MACE-MPA-0 (machine-learned potential) predicts that Pb2SSe (C2/m) has a volume of 28.7 Å³ per atom.
LDA predicts that Pt3Al (Pm-3m) (-1.6% biaxial strain in the (110) plane) has a volume of 14.0 Å³ per atom.
GFN1-xTB (tight binding) predicts that ordered Si₀.₁Ge₀.₉ (I4̄m2, No. 119) has a volume of 24.1 Å³ per atom.
PET-OMat-S (machine-learned potential) gives W₂MoGeC₄ (P3m1, No. 156) a volume of 12.8 Å³ per atom.
r²SCAN+rVV10 predicts that the lanthanum gallium silicide LaGa₂Si₂ (P3̄m1, No. 164) has a volume of 21.6 Å³ per atom.
MACE-MPA-0+D3(BJ) (machine-learned potential) predicts that HfZr₂S₂Se₄ (P3m1, No. 156) has a volume of 23.5 Å³ per atom.
r2SCAN gives the niobium cobalt silicide NbCoSi₂ (P4/nmm, No. 129) a volume of 13.6 Å³ per atom.
PBEsol predicts that PbGe₃Sn₂S₂Se₄ (Amm2, No. 38) has a volume of 23.9 Å³ per atom.
MS-PBEl predicts that the iridium germanide IrGe₂ (P6/mmm, No. 191) has a volume of 15.8 Å³ per atom.
LC-ωPBE gives BaSrGe (F-43m) a volume of 39.8 Å³ per atom.
SevenNet-0 (machine-learned potential) gives the cadmium beryllium sulfide CdBe₃S₄ (R3m, No. 160) (at a pressure of 0.5 GPa) a volume of 16.7 Å³ per atom.
WC gives ordered Sn₀.₈Ge₀.₂ (I4/m, No. 87) a volume of 25.4 Å³ per atom.
r2SCAN gives the scandium zirconium tin carbide ScZrSnC (P6̄m2, No. 187) a volume of 18.1 Å³ per atom.
SevenNet-0 (machine-learned potential) gives the iridium tantalum oxide IrTaO₄ (I4₁md, No. 109) a volume of 11.7 Å³ per atom.
r²SCAN+SOC predicts that La3AuGa2 (P4/mmm) has a volume of 26.8 Å³ per atom.
r²SCAN+D3(BJ) predicts that intermetallic MgTi₂Cu₃ (P4/mmm, No. 123) has a volume of 14.3 Å³ per atom.